compound, space group, case, functional, energy relative to the C2/c phase [meV atom⁻¹]
α-AgSbS2, C2/c, Cc input geometry, DFT-LDA, 0.000
tetragonal KAlTe2, I4/mcm, -, SCAN+rVV10, -32.10